First-principles data

With RPBE, we obtain for isolated Ta_ad on Ir(111) (biaxial tension, ε = 1.5%) (remark: the same calculation in r2SCAN+rVV10 missed its lab check on metal adatoms) an adsorption energy referenced to the isolated gas-phase atom (negative if bound) of -7.665 eV.
With r²SCAN+rVV10 on rescaled r²SCAN geometries, we obtain for N in an interstitial position in PtAl2 (platinum dialuminide) (Fm-3m) (preferred site, N chemical potential from N2(g)) (remark: not checked against measurements; the lowest interstitial has a host atom off its site, which may take a high barrier to reach; in the undisturbed crystal it would dissolve less, bind to vacancies much more strongly and perhaps move faster) a solution energy without ZPE correction of 0.16 eV and a dissolution energy with r2SCAN zero-point correction of 0.16 eV.
Calculations on S replacing N paired with a N vacancy defect in AlN (aluminium nitride) (charge +1, spin 1/2, about C1 symmetry, nucleus: S with 4 Al at 2.21 to 2.27 Å, part of the defect, 2.27 Å from the atom with the most spin) with HSE06 hybrid DFT yield a quadrupole coupling constant (QCC) eQV_zz/h for sulfur-33 of -3.61 MHz, an asymmetry parameter of the electric-field-gradient (EFG) tensor of 0.20, a spin density integrated over the atom's Voronoi cell of 0.006 electrons, a N_p↑ − N_p↓ in the atom's PAW sphere of -0.001 electrons and a d-projected spin magnetization within the atom's PAW sphere of 0.001 electrons.
Calculations on the etch step Cl2(g) → Cl (on a further Ge) + Cl (on a further Ge), with the surface's Ge-Ge and Ge-Ge parted, and Ge-F formed (the first reaction of Cl2 near the Ge-Ge back bond of (*Ge)GeF3; once the site has reacted with 2 F2) on Ge(111), with one F on each top Ge atom (1.25 nm² cell) with rev-vdW-DF2//r²SCAN+rVV10 (remark: not checked against measurements; a ligand bridges two atoms, which the equation doesn't show; an adsorbed atom starts beneath the surface) yield a reaction energy ΔE_r from the isolated reactants to the product of -1.29 eV.
With LAK on r²SCAN geometries, we obtain for an O atom (bonded to 2 Ga and 2 Zn; 3.90 Å from the defect) at an O vacancy (charge 0; the missing O was bonded to 3 Ga; nearest metals Ga at 1.3 Å, Ga at 1.4 Å, Ga at 3.0 Å, Ga at 3.2 Å and Ga at 3.5 Å) in amorphous Ga-Zn oxide (Ga:Zn = 5:1) (remark: such values missed their lab check; a learned potential made the glass; includes a lasting rearrangement of the glass) an electric quadrupole coupling constant C_Q of the O-17 nucleus of 4.28 MHz.
Calculations on initially unpassivated palladium (111) surface with fluorine adsorbed to an areal density of 1.3 atoms/nm² (surface unit cell of 0.79 nm²) with r²SCAN+rVV10 (remark: its electronic state is in doubt; r2SCAN+rVV10's magnetism here may be an artefact) yield a pre-modification mean Bader charge of surface Pd that becomes bonded to 1 added F of -0.04 e, a mean net atomic charge (Bader) after modification, surface Pd with 1 added F neighbors of 0.15 e, an average backbond length to Pd before the modification for surface Pd bound to 1 of the added F (intact backbonds only) of 2.754 Å and an average length of the unbroken Pd–Pd back bonds after surface modification, for surface Pd atoms with 1 added F attached of 2.769 Å.
Calculations on an As vacancy near the interface of Al2O3 on In-terminated InAs(001) (2.0 Å into the InAs from interface 1, the upper cation-terminated (001) face of InAs against Al2O3, at a site bonded to 4 In) with HSE06 hybrid DFT (remark: one site in one model; one charge is only metastable; includes a wider rearrangement of the stack; the defect moves or rebonds away from this site; not converged with the cell's size; this method missed its lab check; includes rebonding) yield a mass-weighted structural difference between the equilibrium geometries in charge states -1 and -3 of 38.8 amu^½ Å.
Calculations on Pmc21 MgZnO2 doped with 2.6×10^21 cm^-3 Si on Mg sites (12.5% substitution) (ordered-alloy model without spin-orbit coupling, periodic arrangement of neutral dopant atoms, undoped bulk r2SCAN cell dimensions) with TASK on r²SCAN geometries (remark: not checked against measurements) yield a Fermi energy referenced to the CBM (RBA, dopant-free host, same electron density) of 2.098 eV and a g(E_F) of the undoped host in the rigid-band model at equal electron concentration of 5.3e+21 per eV per cm³.
Calculations on Ga replacing Ti in rhombohedral barium titanium oxide with HSE06 hybrid DFT (remark: the host's gap is unsure; not checked against measurements) yield a (+1/-1) charge transition level above the VBM of 0.81 eV and a (+1/-1) charge transition level below the CBM of 3.34 eV.
Calculations on the reaction SnH2* → SnH* + H* (decomposition of an adsorbed fragment; the group's H moves to a surface Ge atom that is bonded to its site) bridging neighbouring atoms of two dimers in one row (Si and Si) on otherwise clean Si0.5Ge0.5(001)-2×1, strained to the lattice of Si (−2.0%) (2.36 nm² cell) with HSE06-D3(BJ)//r²SCAN+rVV10 (remark: not checked against measurements; one random arrangement of the alloy) yield a best-site reaction energy to the product, among the sites sampled of -0.51 eV.
Calculations on a C atom (bonded to 3 H and C; one of 2 alike) of intact adsorbed SiMe3(NEt2) on clean Mo(110) surface (areal coverage of 0.89 per square nanometer) with PBEsol ΔSCF on r²SCAN+rVV10 geometries (remark: not checked against measurements; the hole is probably overscreened in this small cell; a charge-transfer final state, so the main line may lie higher) yield a core-level C 1s binding-energy shift (relative to C bonded to 3 H and C in gaseous SiMe3(NEt2), after adding the adsorbate-free surface's work function) of -0.04 eV.
Calculations on the band of the antisymmetric N-C stretch of CH3 bonded to N (mixed with the rock of CH3 bonded to N; the lower in wavenumber of 2 such; one mode per cell) at the reacting site after the step N-H* + Hf(NMe2)4 → N-Hf(NMe2)3* + HNMe2 on amorphous Si3N4 surface terminated with 4.3 NH2 and 4.3 NH groups per nm² (1.2 nm² supercell) with rev-vdW-DF2 (remark: such values missed their lab check in r2SCAN+rVV10; one small patch, and a learned potential made the glass; the product may have lower forms) yield a wave number (harmonic) of 1011 1/cm.